DFT results

At the r2SCAN+rVV10 level, triclinic Na₇S₁₃Sb₆ (#2) shows a ΔH_f of -0.81 eV/atom.

According to r2SCAN meta-GGA, CoHf2N2 (I4/mmm) has a ΔH_f of -1.56 eV/atom.

According to r2SCAN+U+rVV10, tetragonal Co₂O₄V (#141) has a ΔH_f of -1.74 eV/atom.

According to r2SCANh, trigonal MgN₂Zn₂ (#164) has a ΔH_f of -0.33 eV/atom.

According to r2SCAN+U, trigonal F₆NaV₂ (#163) has a ΔH_f of -3.10 eV/atom.

According to DFT (PBE), tetragonal ordered Cs₂.₅K₀.₅Au₂ (#87) has a ΔH_f of -0.19 eV/atom.

At the r2SCAN meta-GGA level, La3Mg2SbO9 (P-3c1) shows a ΔH_f of -3.10 eV/atom.

According to r2SCAN+rVV10, monoclinic As₂S₂Se (#9) has a ΔH_f of -0.12 eV/atom.

According to r2SCAN meta-GGA, cubic BPS₃ (#198) has a ΔH_f of -0.35 eV/atom.

According to r2SCAN meta-GGA, orthorhombic Fe₂Si₂Zr (#57) has a ΔH_f of -0.55 eV/atom.

According to r2SCAN+U, monoclinic F₆FeLi₃ (#12) has a ΔH_f of -2.93 eV/atom.

According to DFT (PBEsol), Hf3Zr3N (R3) has a ΔH_f of -0.59 eV/atom.

According to r2SCAN meta-GGA, orthorhombic AsCsO₃ (#20) has a ΔH_f of -1.66 eV/atom.

At the HSE06 hybrid DFT level, Cs2Mg3S4 (C222) shows a ΔH_f of -1.48 eV/atom.

At the r2SCAN+U level, tetragonal Ca₄O₅U (#87) shows a ΔH_f of -3.02 eV/atom.

According to HSE06 hybrid DFT, monoclinic CoLu₂NiO₆ (#14) has a ΔH_f of -2.42 eV/atom.

According to r2SCAN meta-GGA, monoclinic HgO₂Pd (#12) has a ΔH_f of -0.45 eV/atom.

According to r2SCAN+rVV10, BaAg2SnSe4 (I222) has a ΔH_f of -0.86 eV/atom.

At the r2SCAN+U level, Fe3O2(SO4)2 (P-1) shows a ΔH_f of -1.57 eV/atom.

At the r2SCAN meta-GGA level, monoclinic O₆Sc₂SrTh (#11) shows a ΔH_f of -3.78 eV/atom.

At the r2SCAN meta-GGA level, cubic Cd₂Mg₃Ru₂Sc₅ (#216) (without spin polarization) shows a ΔH_f of -0.31 eV/atom.

At the r2SCAN meta-GGA level, cubic Fe₃Ni (#221) shows a ΔH_f of -0.04 eV/atom.

At the r2SCAN+U level, tetragonal F₆FeLiZn (#102) shows a ΔH_f of -2.76 eV/atom.

At the r2SCAN+U level, tetragonal Co₂KO₄ (#82) shows a ΔH_f of -1.16 eV/atom.